Simulation summary

According to r2SCAN+D3(BJ), Ga4 In2 S1 Se2 Te3 (space group #8) has a mean distance from Te to its 3 nearest neighbours of 2.706 Å and a mean distance from S to its 3 nearest neighbours of 2.468 Å. According to HSE06, Ga1 Sb2 Zr6 (space group #189) has a volume of 21.8 Å³ per atom. At the GAM level, the (001) surface of Au2Ag8Zn (space group C2/m) (12.3 Å film) shows a work function of 4.10 eV. At the N12-SX level, strontium oxide (SrO) (space group #194) shows a computed band gap of 4.10 eV. When SrO (Fm-3m) is measured, the band gap is 5.8 eV. According to PBEsol+DMFT, a neutral vacancy on the Mo sublattice (VMo) in Mo1 Ta1 W2 (space group #225) (32-atom supercell) has a largest lasting moment of a d shell in the paramagnet of 0.053 μB and a largest instantaneous moment of a d shell of 1.731 μB. According to LDA, Hf2Ni3CuAl2 (space group P3m1) has a density of states within about 0.4 eV of the Fermi level of 0.552 states/eV per atom. According to r2SCAN, the Cl3 Hg1 Tl1(010) surface (space group #62) (film 6.4 angstroms in thickness) has an electron affinity of 3.59 eV. At the HSE06 level, Ag4 Zn5 (space group #139) (remark: doubtful: it includes the strain energy of another functional's geometry) shows a formation energy of -0.04 eV per atom. According to BEEF-vdW, Zn substituting for In in Hf5NbIn2 (space group C2/m) (1 in 8) has a density of states within about 0.4 eV of the Fermi level of 0.950 states/eV per atom. At the MACE-MPA-0+D3(BJ) (machine-learned potential) level, Bi4 Br1 Ca4 I3 O8 (space group #8) shows a volume of 21.0 Å³ per atom. According to r2SCAN, ordered In0.875Al0.125As (space group #25) has a lattice constant a of 4.281 Å, a lattice constant b of 8.566 Å and a lattice constant c of 12.09 Å. According to LDA, the tetragonal Rh2CoSb(100) surface (film 3.9 angstroms in thickness) has a magnetic moment of 0.61 μB per atom. According to PBEsol, the (101) surface of UCuSb2 (space group P4/nmm) (3.9 Å film) has a surface energy of 1.12 J/m². At the r2SCAN level, the Ag1 Ge1 Sc1(11-20) surface (space group #187) (film 8.6 angstroms in thickness) shows a mean distance to the nearest neighbour of 2.674 Å, a distance between the film's outermost nuclei of 6.986 Å and a shortest distance between two atoms of 2.539 Å. According to HSE06, the (001) surface of Zr6NO2 (space group Pnnm) (14.6 Å film) has a computed band gap of 0.00 eV. According to AM05, the (11-20) surface of Sc2AuGa3 (space group P3m1) (6.5 Å film) (remark: doubtful: it includes the strain energy of another functional's geometry) has a surface energy of 1.52 J/m². According to r2SCAN, Ga2 Ir1 La1 Pt1 (space group #67) has a density of states within about 0.4 eV of the Fermi level of 0.478 states/eV per atom. According to r2SCAN, As substituting for Sb in Y5Sb3 (space group P63/mcm) (1 in 12) has a density of states within about 0.4 eV of the Fermi level of 0.713 states/eV per atom. According to vdW-DF3-opt1, Al2 N4 Sc1 Y1 (space group #160) has an electron effective mass of 0.31 electron masses. At the PBEsol level, a (001) thin film of Ni4 Rh3 (~12 Å thick ({100} of the parent cubic lattice), outermost Rh replaced by Co) shows a spin polarisation near the Fermi level of -60.40 %. According to DD-r2SCANH, substitutional Ag on the Mg site (AgMg) in K1 Mg4 Sb3 (space group #123) (1-in-16 replacement) has a computed widest gap near the Fermi level of 0.757 eV and a largest spin moment on one atom of 0.267 μB. According to HSE06, a neutral vacancy on the Y sublattice (VY) (site 4 of 4) in YAM (Y4Al2O9) (space group #14) (60-atom supercell) has a mean outward shift of the defect site's first shell of neighbours of 0.213 Å and a largest shift of a host atom of 0.474 Å. At the HSE06 level, the (010) surface of Ag2Cu3In (space group Cm) (7.6 Å film) (remark: doubtful: it includes the strain energy of another functional's geometry) shows a surface energy of 1.05 J/m². According to HISS, Cl6 Mg1 Mn2 (space group #12) (remark: not the ground state; doubtful) has a hole mass (harmonic mean over directions) of 2.336 m_e. According to PBEsol, the C4 Nb1 Ta4(001) surface (space group #87) (film 4.4 angstroms in thickness) has a density of states within about 0.2 eV of the Fermi level of 0.500 states/eV per atom. According to r2SCAN, I substituting for S in GaS (space group Pnnm) (1 in 16) has a lattice constant a of 5.792 Å, a lattice constant b of 9.058 Å, a lattice constant c of 3.664 Å, a mean distance from the doped site to its 3 nearest neighbours of 2.763 Å and a change in volume per atom of 5.253 %. At the vdW-DF-cx level, a neutral vacancy on the Ir sublattice (VIr) (next to 12 Ir) in Ir7 Zr1 (space group #225) (32-atom host supercell, Ir-rich regime) (remark: doubtful: it includes the strain energy of another functional's geometry) shows a formation energy of 3.50 eV. According to r2SCAN, Mg1 Pb2 S3 (space group #164) has a computed smallest direct gap of 1.258 eV. At the r2SCAN+D3(BJ)-ATM level, the Ba3 In2 O4 S2(101) surface (space group #139) (film 12.7 angstroms in thickness) shows an ionization energy of 4.69 eV. At the LDA level, a (100) thin film of P3 Tc2 (≈10 Å thick, P → As substitution at the outermost P sites) shows a work function of 5.12 eV. At the r2SCAN level, substitutional Ga on the Al site (GaAl) (site 2 of 2) in Al4 Ba1 O7 (space group #31) (doped with 6.25% gallium) shows a computed widest gap near the Fermi level of 4.901 eV and a computed gap between filled and empty levels of 4.901 eV. According to PBEsol, Cu7 Pt5 (space group #12) has a bulk modulus of 214 GPa.